We ran r²SCAN+rVV10 on a free-standing (111) film of 5 cation layers cut from monoclinic (P21/c) Hf0.5Zr0.5O2 (Hf and Zr in alternate planes, with 3 NH3 taken up on each face per 49 Å² cell) (remark: not checked against measurements; sensitive to the arrangement of H; the k-mesh can miss a band edge) and found that its electron affinity from the bulk CBM, averaged over both surfaces is 0.23 eV.

When an unsupported (111) thin film of fluorite-structured CeO2 (Fm-3m) with 6 cation layers (1-by-2 cell, both faces clean) is calculated with one-shot HSE06 on r²SCAN+rVV10 orbitals and geometries (remark: not checked against measurements; one-shot gaps come out too wide in this compound; the k-mesh can miss a band edge), the electron affinity averaged over both surfaces is 2.76 eV and the calculated energy band gap (counting any surface states) is 4.41 eV.

We ran one-shot HSE06 on r²SCAN+rVV10 orbitals and geometries on a Pca2_1 HfO2 (100) slab in vacuum (4 cation layers) (P ∥ c, 2 H2O(ads) per face, 25 Å² cell) (remark: not checked against measurements; sensitive to the arrangement of H; the k-mesh can miss a band edge) and found that its electron affinity averaged over both surfaces is 0.79 eV.

When a Pca2_1 ZrO2 (111) slab in vacuum (5 cation layers) (P ∥ c, 4 H2O(ads) per face, 46 Å² cell) is calculated with r²SCAN+rVV10 (remark: not checked against measurements; some molecules are loosely bound and turn easily; sensitive to the arrangement of H; the k-mesh can miss a band edge), the bulk-based EA of the negatively polarized surface is 2.04 eV.

We ran one-shot HSE06 on r²SCAN+rVV10 orbitals and geometries on a suspended 6-cation-layer-thick TiO2 membrane cut parallel to the (101) plane of anatase (I41/amd) (2×1 cell, bare, doped with 2 N for O and 1 O vacancy per 39 Å² cell, dopants in the middle layers) (remark: not checked against measurements; one-shot gaps come out too wide in this compound; the k-mesh can miss a band edge) and found that its electron affinity (E_vac − E_C), higher-E_vac face is 4.12 eV, its E_vac − E_CBM on the side where the vacuum level is lower is 4.06 eV and its calculated energy band gap (counting any surface states) is 3.60 eV.

We ran one-shot HSE06 on r²SCAN+rVV10 orbitals and geometries on a free-standing (101) film of 6 cation layers cut from anatase (I41/amd) TiO2 (2×1 cell, bare, doped with 2 Sc for Ti and 1 O vacancy per 39 Å² cell, dopants in the second cation layer) (remark: not checked against measurements; one-shot gaps come out too wide in this compound; the k-mesh can miss a band edge) and found that its χ (dopant-side surface) is 3.64 eV, its E_EA at the face opposite the dopant side is 4.18 eV and its calculated energy band gap (counting any surface states) is 4.20 eV.

When the 6-cation-layer free-standing (001) slab of α-PbO2-structured GeO2 (Pbcn) (2 HF adsorbed per side per 46 Å², (2×1) surface unit cell, indices of the 4.3 × 5.3 × 4.8 Å bulk cell) is calculated with one-shot HSE06 on r²SCAN+rVV10 orbitals and geometries (remark: not checked against measurements; sensitive to the arrangement of H; the k-mesh can miss a band edge), the electron affinity from the bulk CBM, averaged over both surfaces is 5.51 eV.